DFT results

Q: What does TASK give for Na2CdI4 (No. 65) (remark: doubtful)?
A: The hole effective mass (harmonic mean over directions) is 1.179 m0.

Task: estimate the HSE06 result for WNbMo4 (No. 164).
Answer: calculated bandgap energy 0.00 eV

Task: estimate the r2SCAN result for IrRhPt10 (No. 139) ((001)-plane biaxial strain: -1.5%).
Answer: cell volume per atom 14.9 Å3/atom

Q: What does HSE06 give for A15 V3Ge (under uniaxial strain of -2.4% in the [110] direction)?
A: The electronic DOS in a window of about ±0.2 eV centered on the Fermi energy is 0.764 states/eV per atom, the E_strain is -0.328 meV per atom and the stress along the uniaxial loading direction (positive for tension) is -2.541 GPa.

Task: estimate the HSE06 result for CdZn2WAs4 (No. 121).
Answer: cell volume per atom 24.3 Å3/atom

Task: estimate the HSE06 result for LiZrSe2 (No. 164) (under uniaxial strain of +0.75% in the [0001] direction) (remark: without LO-TO splitting).
Answer: highest Γ-point phonon frequency 317 cm-1

Q: What does PBEsol+DMFT give for C40 CrSi2 (P6222)?
A: The largest persistent d-electron local moment in the paramagnet is 0.093 μ_B and the maximum equal-time d-shell moment is 1.807 μ_B.

Q: What does rev-vdW-DF2 give for Li2Tl2STe3 (C2) (+1% biaxial strain in the (001) plane)?
A: The E_strain is 0.747 meV per atom and the mean in-plane normal stress in the tension-positive convention is 0.376 GPa.

Q: What does r2SCAN+D3(BJ) give for CuAgAl2C2O2Cl8 (P1) (+0.75% uniaxial strain along [010])?
A: The E_strain is 0.118 meV per atom and the stress along the uniaxial loading direction (positive for tension) is 0.212 GPa.

Q: What does PET-OMAD-S (machine-learned potential) give for ordered Mg0.5Zn0.5O (No. 160) (4 GPa)?
A: The cell volume per atom is 11.5 Å3/atom.

Q: What does PBEsol give for ferroelectric LiTaO3 (R3c)?
A: The frequency of the lowest Γ-point optical mode (negative values denote imaginary frequencies) is 138.5 cm-1, the average κL at 300 K is 6.111 W m-1 K-1, the lattice thermal conductivity perpendicular to the c axis at 300 K is 5.357 W m-1 K-1 and the lattice thermal conductivity (κxx + κyy + κzz)/3 at 300 K with one isotope per element is 6.122 W m-1 K-1.
Experiment gives LiTaO3 (R3c) a thermal conductivity of 4.4 W/(m K) (trigonal) and a thermal conductivity of 4.4 W/(m K) (298 K).

Q: What does GFN1-xTB (tight binding) give for BN (Fmm2)?
A: The total energy with respect to the P63/mmc structure is -0.01 meV per atom.

Q: What does MACE-MPA-0 (machine-learned potential) give for HfNb2Au9 (No. 164) (remark: without LO-TO splitting)?
A: The highest Γ-point phonon frequency is 126 cm-1.

Task: estimate the HSE06 result for Tl3BiS4 (No. 139).
Answer: electronic DOS in a window of about ±0.2 eV centered on the Fermi energy 0.369 states/eV per atom

Q: What does PBEsol give for LaSc2Ga2 (No. 139)?
A: The resistivity ρ at 300 K is 46.9 micro-ohm cm.

Task: estimate the r2SCAN+D3(BJ) result for PdPbS4 (No. 12) (at the lattice parameters of PdSnS4).
Answer: average nearest-neighbor distance ⟨dNN⟩ 2.431 Å and average Pb-site bond length (6 nearest neighbors) 2.630 Å

Q: What does r2SCAN give for CaPdAl6 (No. 123) (remark: without LO-TO splitting)?
A: The highest Γ-point phonon frequency is 402 cm-1.

Task: estimate the PBEsol result for Cd4HgS4Te (No. 119).
Answer: enthalpy of formation -0.48 eV/atom

Task: estimate the HISS result for MgGe2O5 (No. 63).
Answer: calculated bandgap energy 5.42 eV

Q: What does PBEsol give for RbNaPH (No. 156)?
A: The frequency of the lowest Γ-point optical mode (negative values denote imaginary frequencies) is 83.46 cm-1, the orientationally averaged electronic relative permittivity εr,∞ is 4.923 and the n∞ (orientational average) is 2.219.

Task: estimate the rev-vdW-DF2 result for Hf2Mo (No. 63).
Answer: cell volume per atom 19.6 Å3/atom

Task: estimate the PET-MAD-S 1.6 (machine-learned potential) result for BaZnGeSi2 (No. 119).
Answer: enthalpy of formation -0.25 eV/atom

Q: What does r2SCAN give for TaTiW2 (No. 225)?
A: The cell volume per atom is 16.4 Å3/atom.

Q: What does LDA give for La2NiPd (No. 123)?
A: The enthalpy of formation is -0.45 eV/atom.